Calculated properties

According to DFT-r2SCAN, NaNbTe2 (P63/mmc, No. 194) has a formation energy per atom of -0.76 eV atom⁻¹.